B2GP-PLYP-D3(BJ)//ωB97X-D3(BJ) run on reaction ZnCl(NH2)(g) → Zn(NH2)(g) + Cl(g) (remark: not checked against measurements) finished: BDE(0 K) = 4.53 eV
r²SCAN-D4//ωB97X-D3(BJ) run on the gas-phase dissociation SiEtCl3 → SiEtCl2 + Cl (remark: not checked against measurements) finished: BDE(0 K) = 4.68 eV
B2GP-PLYP-D3(BJ)//ωB97X-D3(BJ) run on gas-phase dissociation Hacac → acac + H, parent molecule: acetylacetone (enol), acac: the neutral radical of the acetylacetonato ligand (remark: not checked against measurements) finished: BDE(0 K) = 4.05 eV
r²SCAN-D4//ωB97X-D3(BJ) run on reaction SnClI2(g) → SnI2(g) + Cl(g) (remark: not checked against measurements) finished: BDE(0 K) = 2.27 eV
r²SCAN-D4//ωB97X-D3(BJ) run on gas-phase dissociation SiMe2(NHMe) → SiMe(NHMe) + CH3 (remark: not checked against measurements) finished: BDE(0 K) = 2.09 eV
B2GP-PLYP-D3(BJ)//ωB97X-D3(BJ) run on vapor-phase In(SH)2 splitting into neutral In(SH) and SH fragments (remark: not checked against measurements) finished: BDE(0 K) = 1.33 eV
CCSD(T)//ωB97X-D3(BJ) run on the gas-phase dissociation SeMe(SH) → SeMe + SH (remark: not checked against measurements) finished: BDE(0 K) = 2.36 eV
B2GP-PLYP-D3(BJ)//ωB97X-D3(BJ) run on gas-phase dissociation BCl2(NHMe) → BCl2 + NHMe (remark: not checked against measurements) finished: BDE(0 K) = 5.57 eV
PBE0-D3(BJ)//ωB97X-D3(BJ) run on the gas-phase dissociation Y(OH) → Y + OH (remark: not checked against measurements; an atom's spin-orbit lowering may be too small) finished: BDE(0 K) = 5.43 eV
r²SCAN-D4//ωB97X-D3(BJ) run on gas-phase dissociation Sb(SiMe3)2 → Sb(SiMe3) + SiMe3 (remark: not checked against measurements) finished: BDE(0 K) = 2.38 eV
CCSD(T)//ωB97X-D3(BJ) run on vapor-phase C2HF5 splitting into neutral CF3 and CHF2 fragments, parent molecule: pentafluoroethane (remark: not checked against measurements) finished: BDE(0 K) = 4.12 eV
PBE0-D3(BJ)//ωB97X-D3(BJ) run on the gas-phase dissociation Co(SiCl3)(CO)2 → Co(CO)2 + SiCl3 (remark: not checked against measurements; the double hybrid and the other functionals disagree; a ground state's spin is unsure) finished: BDE(0 K) = 2.16 eV